DFT results

With r²SCAN+rVV10 with HSE06 band edges, we obtain for the P-3m1 La2O3(0001)/C2/c Lu2SiO5(10-1) heterointerface a valence offset (film less substrate) of 0.83 eV and a conduction offset (film less substrate) of -0.41 eV.
With r²SCAN+rVV10 with HSE06 band edges, we obtain for R-3m RbLuSe2(0001) on I4/mmm SrO2(001) a valence offset (film less substrate) of 4.05 eV and a conduction offset (film less substrate) of 2.00 eV.
Calculations on the P-4m2 Ga2AsP(100) [zincblende (110)]/I-42d CuGaS2(101) heterointerface with r²SCAN+rVV10 with HSE06 band edges yield a valence offset (film less substrate) of 0.42 eV and a conduction offset (film less substrate) of 0.00 eV.
With r²SCAN+rVV10 with HSE06 band edges, we obtain for C2/c LuNbO4(110) on Pnma SrCaSi(101) a valence offset (film less substrate) of -3.88 eV and a conduction offset (film less substrate) of 0.48 eV.
Calculations on the Pca21 ZrO2(110)/P2/c Lu2WO6(001) heterointerface with r²SCAN+rVV10 with HSE06 band edges yield a valence offset (film less substrate) of 0.20 eV and a conduction offset (film less substrate) of 0.96 eV.
Calculations on the Cmc21 Bi2SiO5(100)/P2/c GdTaO4(001) heterointerface with r²SCAN+rVV10 with HSE06 band edges (remark: 4f levels left out) yield a valence offset (film less substrate) of 0.26 eV.
Calculations on the Fm-3m PbS(100)/Pnma Sb2Se3(100) heterointerface with r²SCAN+rVV10 with HSE06 band edges yield a valence offset (film less substrate) of 1.04 eV.
With r²SCAN+rVV10 with dielectric-dependent hybrid r²SCAN band edges, we obtain for the I-42d AgGaSe2(103)/I-42d AgGaS2(103) heterointerface (remark: not checked against measurements) a valence offset (film less substrate) of 0.54 eV and a conduction offset (film less substrate) of -0.50 eV.